Crystal  Space group  System  Theory  Remark  Result
Si(001)-(2×1):H surface  -  band of the bend of GeH bonded to B, Ge and two Si (2 modes per cell) at the reacting site after the step BH3(g) + H* → BH2* + H2(g) (at a surface Ge atom next to Ge), supercell cross-section 2.4 nm²  r2SCAN+rVV10  not checked against measurements; this method's intensities are noisy on Si and Ge, and weak ones by twofold or more; the product may have lower forms  infrared intensity (per cell, field normal to the surface) 0.8 km/mol
P-doped amorphous SiO2 (PSG) with eight Si atoms for every P atom (simulation cell Si32P4O74)  -  reaction Si-O + H2 → Si-H + H-O of one molecule with one Si-O bond, product structure from scission of a representative 1.63 Å bond in a 130° Si–O–Si bridge, target Si originally bound to 4 O, departing O to 2 Si  r2SCAN+rVV10  the glass is a bond-switching model  Bader charge of the attacked Si 3.11 e; Bader charge of the leaving O -1.44 e; Bader charge of the molecule's attacking H -0.65 e; Bader charge of the transferred H 0.65 e
monoclinic HfO2  P21/c  nitrogen–hydrogen defect pair (N(i)–H(i)), total magnetic moment 1 μB for q = -1 and 0 μB for q = -2, metastable configuration at q = -2  DD-r2SCAN + one-dimensional multiphonon theory with HSE06 coupling  one charge is never the lowest (negative U); the same atoms are lower as another defect; other routes probably dominate; depends on where the coupling is taken; such values missed their lab check badly, and real capture can be far faster  direct multiphonon capture cross-section at 300 K (electron capture at charge -1) 8.4e-22 cm²
reaction Pt(MeCp)* + H* → Pt* + MeCpH* on Si-terminated PtSi(011) (axes b < a < c)  -  MeCpH: 1-methylcyclopentadiene  optB88-vdW//rev-vdW-DF2  this method puts whole depositions too far uphill  reaction energy (each species adsorbed separately) 0.14 eV
the reaction TaCl5* + SiH3* → TaCl4* + SiH3Cl* on Si-terminated TaSi2(10-12)  -  -  RPBE//rev-vdW-DF2  this method puts whole depositions too far uphill  reaction energy (each species adsorbed separately) -0.02 eV
free pair of neutral nitrogen and calcium atoms  -  lowest electronic state found, relative to the separated-atom limit  scalar-relativistic PBE0  not checked against measurements  interaction energy (0.1 Å apart) 10339.8 eV; interaction energy (0.125 Å apart) 7263.6 eV; interaction energy (0.15 Å apart) 5362.8 eV; interaction energy (0.2 Å apart) 3174.2 eV; interaction energy (0.25 Å apart) 2000.4 eV; interaction energy (0.3 Å apart) 1325.5 eV
methylated silica glass (SiCOH) with three Si atoms per methyl group (simulation cell Si30C10O55H30)  -  reaction Si-CH3 + H2O → Si-OH + CH4 of one molecule with one Si-CH3 bond, at one 1.83 Å bond picked as typical, with the attacked Si bonded to O at 1.61, O at 1.62, O at 1.64 and C at 1.83 Å, and the leaving C to 3 H and 1 Si at angles of 110°, 111° and 112° to the bond  r2SCAN+rVV10  not checked against measurements; the glass is a bond-switching model  energy of the molecule beside the bond before it reacts (relative to the free gas and the empty glass) -0.36 eV
gas-phase reaction PH2(NH2) → PH + NH3  -  -  transition-state theory on r2SCAN-D4//PBE0-D3(BJ)  not checked against measurements; the products need a change of spin  log10 of the high-pressure rate constant in s⁻¹ (200 °C) -12.2; log10 of the high-pressure rate constant in s⁻¹ (300 °C) -7.7; log10 of the high-pressure rate constant in s⁻¹ (400 °C) -4.5
heavily gallium-doped 4H-SiC (P6_3mc) with 1.56% silicon-site substitution (7.6×10²⁰ cm⁻³)  -  ordered neutral h-site dopants, 4 C neighbors, undoped-host lattice (r2SCAN), site sym. 3m, w/o SOC  HSE06 on r2SCAN geometries  this method missed its lab check; another form is close in energy, and other methods may prefer it  optical effective mass along c (undoped host with as many holes in rigid bands) 1.01 m_e; optical effective mass perpendicular to c (undoped host with as many holes in rigid bands) 1.08 m_e
CH2CCH2 adsorbed on Mo(111)  -  -  r2SCAN+rVV10//rev-vdW-DF2  the same calculation in rev-vdW-DF2 missed its lab check  adsorption energy (negative if bound) -2.91 eV; formation energy (against CH4(g) and H2(g)) 2.29 eV
reaction SiH4* + Br* → SiH3* + HBr* on Si-terminated ZrSi2(021) (axes c < a < b)  -  -  harmonic transition-state theory on optB88-vdW//rev-vdW-DF2  the same calculation in rev-vdW-DF2 missed its lab check on barriers; a lower path, on which other bonds change too, may exist  log10 of the forward rate constant in s⁻¹ (200 °C, per site at unit coverages) -5.7; log10 of the forward rate constant in s⁻¹ (300 °C, per site at unit coverages) -2.4; log10 of the forward rate constant in s⁻¹ (400 °C, per site at unit coverages) -0.1; log10 of the backward rate constant in s⁻¹ (300 °C, per site at unit coverages) 4.1
cyclo-C(CH2CH3)CH2CH2CH2CH adsorbed on the Al/Ni-terminated NiAl(110) surface  -  -  rev-vdW-DF2  this method missed its lab check  adsorption energy (negative if bound) -0.70 eV; formation energy (against CH4(g) and H2(g)) 5.18 eV
amorphous In-Ga-Zn oxide (In:Ga:Zn = 1:1:2)  -  In atom (bonded to 6 O; 3.73 Å from the defect) at an O vacancy holding one H (charge +1; as H on metal; the missing O was bonded to 1 In, 1 Ga and 2 Zn; nearest metals Zn at 1.9 Å, Zn at 1.9 Å, In at 2.3 Å, Ga at 2.9 Å and Ga at 3.6 Å)  HSE06 on r2SCAN geometries  such values missed their lab check, which had only other elements; a learned potential made the glass  quadrupole coupling C_Q of ¹¹⁵In -267 MHz
gaseous V(SiH3)3  -  name: tris(silyl)vanadium  ωB97M-V//ωB97X-D3(BJ)  not checked against measurements; spin-contaminated  anion vertical detachment energy 3.39 eV
gas-phase dissociative electron attachment e⁻ + Ru(Me-amd) → Ru⁻ + Me-amd  -  Me-amd: N,N'-dimethylacetamidinato  B2GP-PLYP-D3(BJ)//ωB97X-D3(BJ)  not checked against measurements; a ground state's spin is unsure; an atom's spin-orbit lowering may be too small  thermochemical threshold energy at 0 K 2.11 eV
methylated a-SiO2 (SiOCH model) with 2.8 Si-CH3 and 1.4 OH per nm²  -  full inhibitor layer of trichloro(propyl)silane (bound by Si(nPr)Cl3 + H* → SiC3H7Cl2* + HCl), in-plane cell area 1.45 nm², areal density of 0.7 molecules/nm²  r2SCAN+rVV10  another form might fill its gaps; one patch of a glass that a learned potential made; the slab may have a lower form; this layer may not form  highest occupied level of the slab (relative to vacuum) -7.74 eV; lowest unoccupied level of the slab (relative to vacuum) -1.68 eV
perovskite SrTiO3/SrHfO3 (111) superlattice  -  2 and 2 cation planes in turn, stress-free, space group Pc, pseudocubic axes a ≤ b ≤ c, single domain at 0 K and fixed strain  DFT-LDA  the same calculation in r2SCAN+rVV10 missed its lab check; omits the quantum motion that keeps real SrTiO3 non-polar  mean static permittivity 79.1; static permittivity normal to the layers 58.7; static permittivity along a 78.3; static permittivity along b 79.6; static permittivity along c 79.6
clean (110)-oriented RuAl surface  -  N atom (bonded to 2 H and C, and to Ru of the surface) of intact adsorbed MeNH2, coverage 1.00 × 10¹⁴ cm⁻²  r2SCAN ΔSCF on r2SCAN+rVV10 geometries  its lab check passed, but had no case like this  core-level N 1s binding energy (from the Fermi level, calibrated to one measured line) 400.08 eV
amorphous Al2O3 with 7.2 OH per nm²  -  PH3 adsorbed, 1.11 nm² cell  transition-state theory on optB88-vdW//r2SCAN+rVV10  not checked against measurements; includes a surface proton's move; one patch of a glass that a learned potential made; the slab has a lower form  Arrhenius activation energy of molecular desorption (250 °C) 0.38 eV; log10 of the rate constant of molecular desorption in s⁻¹ (150 °C) 10.2; log10 of the rate constant of molecular desorption in s⁻¹ (250 °C) 11.0; log10 of the rate constant of molecular desorption in s⁻¹ (350 °C) 11.6; log10 of the rate constant of molecular desorption in s⁻¹ (450 °C) 12.0
AlBrI2 adsorbed on Al-terminated Al3Ta(110)  -  -  rev-vdW-DF2  -  shortest bond from adsorbate Al to surface Ta 2.69 Å; shortest bond from adsorbate Al to surface Al 2.91 Å; shortest bond from adsorbate Br to surface Al 2.61 Å; shortest bond from adsorbate I to surface Al 2.92 Å; Al-Br bond length within the adsorbate 2.50 Å; longest Al-I bond length within the adsorbate 2.72 Å
gas-phase reaction between NbF5 and SiCl3 yielding NbF4 and SiCl3F by abstraction  -  -  transition-state theory with Eckart tunneling on PW6B95-D3(BJ)//ωB97X-D3(BJ)  not checked against measurements  log10 of the rate constant in cm³ molecule⁻¹ s⁻¹ (100 °C, high-pressure limit) -15.5; log10 of the rate constant in cm³ molecule⁻¹ s⁻¹ (200 °C, high-pressure limit) -15.4; log10 of the rate constant in cm³ molecule⁻¹ s⁻¹ (300 °C, high-pressure limit) -15.4; log10 of the rate constant in cm³ molecule⁻¹ s⁻¹ (400 °C, high-pressure limit) -15.3
hexagonal Zr5ZnSn3  P63/mcm  r²SCAN geometry  LAK  -  mean Fermi velocity 3.39 ×10⁵ m/s
wurtzite GaN  P63mc  Co on Ga's site, charge -1, spin 3/2, about C3v symmetry, nucleus: Co with 4 N at 2.02 to 2.03 Å, part of the defect and with the most spin  r2SCAN on HSE06 geometries  -  net spin on the atom (in its Voronoi cell) 2.557 electrons
O-deficient monoclinic ZrO2 (P21/c) with 1.56% of O sites vacant and uncompensated  -  lattice-matched to the (111) plane of the polar phase at 0% biaxial strain, in its own lowest-energy orientation, Zr32O63 supercell  r2SCAN meta-GGA  not checked against measurements; the monoclinic phase is strongly distorted  mean static permittivity (at fixed strain) 26.4; static permittivity normal to the film (at fixed strain, with its long axis at about 55° to the film's normal, its twofold axis at about 55° to the film's normal and the normal within its acute angle) 22.5; mean optical permittivity 5.03; lowest principal static permittivity (at fixed strain) 17.2; middle principal static permittivity (at fixed strain) 24.8; highest principal static permittivity (at fixed strain) 37.1